Simulation summary

1. CsRbAu2 in #38, (110) facet, slab thickness = 12.1 Å: revTPSS calculated band gap E_g 0.7 eV
2. Cs4CuAgAs2 in #12: PET-MAD-S 1.6 (machine-learned potential) volume per atom 36 A^3/atom
3. Co2CuAl2 in #166, point defect Ga(Co), 1/14 substitution: SevenNet-0 (machine-learned potential) substitution energy E_sub -0.8 eV
4. Hf2PtNiSi2 in R3m, (11-20) surface, 8.3 Å film: HSE calculated band gap E_g 0.4 eV
5. CsHSe in #160, point defect Sb(Se), 1/16 substitution: mBEEF (remark: doubtful: it includes the strain energy of another functional's geometry) substitution energy E_sub 2.7 eV
6. Hg3HfS2Cl6 in #14, point defect I(Cl) (site 2 of 3), 1/24 substitution: DD-RSH-CAM calculated maximum gap around the Fermi energy 4.473 eV, calculated gap between the highest occupied and lowest unoccupied levels 4.473 eV
7. Ca3SeC3 in P-6m2, (11-20) surface, 6.1 Å film: TASK calculated direct band gap 1.643 eV
8. LaIrGe, (001) slab, slab thickness of about 10 Å, indexed in the ordered cell, La atoms nearest the surface replaced with Sc: r²SCAN vacuum work function 4.2 eV
9. Nb6WAl in #200, point defect Cd(Al), 1/4 substitution: HSE density of electronic states g(E) within roughly 0.4 eV on either side of the Fermi level 0.655 states/eV per atom
10. VCu3O6 in Cmc21: GGA-PBEsol (remark: doubtful: the gap is so narrow that the bands may be crossed or inverted) calculated band gap E_g 0.1 eV
11. HfSn2GeO8 in #71: GGA-PBEsol hole effective mass m_h* harmonically averaged over directions 1.580 mₑ, arithmetic mean of the Voigt and Reuss shear moduli 93.45 GPa, Young's modulus E in the Hill approximation 243.0 GPa, Poisson's ratio (Voigt–Reuss–Hill average) 0.300, aggregate compressional wave velocity V_P 6.668 km/s
12. cesium hexafluorobromate in #166, (11-20) facet, slab thickness = 11.5 Å: GGA-PBEsol valence band maximum below the vacuum level 8.1 eV